First-principles data

DFT (r2SCAN) predicts that Rh$_2$O$_3$ (rhodium(III) oxide) [R-3c] has a formation energy of -0.9 eV per atom. In the lab, Rh2O3 (phase not stated) shows a formation enthalpy of -383 kJ/mol (298 K).
phonons alone in r2SCAN, at 300 K gives Au$_3$Mg [P6$_3$/mmc] a mean free path of electrons at 300 K in r2SCAN of 16.2 nm.